DFT results

Formula	Space group	Method	Convex hull distance ΔE_hull [meV atom⁻¹]	Cohesive energy (E_coh) [eV/atom]	Density [g cm⁻³]
C2H8N4O6Zn	P-1	r2SCAN+rVV10	139	4.22	2.16